Simulation summary

Q: What does LAK on r2SCAN geometries give for an In atom (bonded to 5 O; 3.62 Å from the defect) at interstitial H (charge +1; as a hydroxyl; nearest metals In at 2.5 Å, In at 2.7 Å, In at 2.7 Å, Ga at 2.7 Å and Ga at 2.8 Å) in amorphous InGaZnO4 (remark: such values missed their lab check, which had only other elements; a learned potential made the glass)?
A: The quadrupole coupling C_Q of ¹¹⁵In is 203 MHz.